First-principles data

Calculations on Na₂HgSiS₃Se (Cm) with r²SCAN+D3(BJ)-ATM yield a formation energy per atom of -0.9 eV/atom.
Calculations on MgAg₂SiTe₄ (I-42m) with PBEsol (remark: doubtful) yield a mean high-frequency relative permittivity of 9.947, an average lattice thermal conductivity at 300 K of 1.247 W/m-K, a basal-plane (⊥ c) lattice thermal conductivity at T = 300 K of 1.350 W/m-K, a c-axis lattice thermal conductivity at 300 K of 1.042 W/m-K, a lattice thermal conductivity (κ_xx + κ_yy + κ_zz)/3 at 300 K with one isotope per element of 1.265 W/m-K and a zero-frequency electronic refractive index (directional average) of 3.154.
Calculations on ZrSe₂ (zirconium diselenide) (R-3m) with r²SCAN+D3(BJ) yield an average volume per atom of 26 Å3/atom.
Calculations on Na₂InGaSe₄ (I-4) with HSE06 yield a calculated band gap of 2.6 eV.
With PBEsol+DMFT, we obtain for 2H-niobium diselenide (shear strain of +4.5% between the [1-100] and [0001] directions) a maximum long-time d-shell magnetic moment in the paramagnetic phase of 0.277 μ_B, a largest instantaneous d-shell magnetic moment of 1.712 μ_B and a quasiparticle mass renormalization of 1.203.
Calculations on AlInSSe₂ (Cc) with r2SCAN yield a mean high-frequency relative permittivity of 5.639 and a zero-frequency electronic refractive index (directional average) of 2.375.
With PET-MAD-S 1.6 (machine-learned potential), we obtain for La3O4Br (P4/mmm) an average volume per atom of 20 Å3/atom.
Calculations on KNa₂VO₄ (I-42m) (at a pressure of 2.5 GPa) with PBEsol yield an average volume per atom of 14 Å3/atom.
With PBEsol, we obtain for RuPt (P4/mmm) (fixed FePt cell) a calculated band gap of 0.0 eV.
With HSE06, we obtain for Fr₃CsPt₂H₄ (Amm2) (+1.5% isotropic strain within the (100) plane) a lowest zone-centre optic mode frequency (negative when imaginary) of 16.64 cm^-1.
With HSE06, we obtain for In₂Ga₂AlAs₅ (I-4m2) a calculated band gap of 1.1 eV.
With optB86b-vdW, we obtain for Ru₆ZnGaSn₄ (P6/mmm) a density of states N(E) averaged over approximately E_F ± 0.4 eV of 1.161 states/eV per atom, an electron spin polarization in an energy window around E_F of -8.25 % and a largest atomic spin magnetic moment of 0.482 μ_B.
With r2SCAN, we obtain for SrK₂SiS₃Se (P1) an electron effective mass of 0.36 m₀.
With HSE06, we obtain for MgNiTh₂N₄ (Pmm2) (remark: without LO-TO splitting) a maximum zone-center phonon frequency (no LO-TO splitting) of 610 cm^-1.
With HSEsol, we obtain for ordered Mg₀.₆Zn₀.₂Cd₀.₂ (Imm2) (at a pressure of 1 GPa) a density of states N(E) averaged over approximately E_F ± 0.2 eV of 0.255 states/eV per atom.
Calculations on SrAuAs (P63/mmc) with optB88-vdW yield a calculated band gap of 0.0 eV.
Calculations on CaZnIn (I4/mmm) with PBEsol (remark: without LO-TO splitting) yield a maximum zone-center phonon frequency (no LO-TO splitting) of 179 cm^-1.
Calculations on TiMoS2Te2 (P-6m2) with r²SCAN+rVV10 yield a formation energy per atom of -0.9 eV/atom.
Calculations on IrSnTe₄ (C2/m) with r2SCAN yield a formation energy per atom of -0.2 eV/atom.
With GFN1-xTB (tight binding), we obtain for TiSi₄C₅ (I-4) (remark: doubtful) an electron effective mass of 7.70 m₀.
Calculations on Ni₅Pb (Cmmm) with rev-vdW-DF2 yield a magnetization M of 0.1 μ_B/atom.
With r²SCAN+rVV10, we obtain for Ta₅Fe (P4/mmm) ((100)-plane biaxial strain: +2.4%, cell clamped out of plane) a magnetization M of 0.1 μ_B/atom.
With HSE06+D3(BJ), we obtain for Ga7AlS8 (P3m1) a formation energy per atom of -0.9 eV/atom.
With r2SCAN, we obtain for Mg₄S₅O₃ (R3) a static dielectric constant of 11.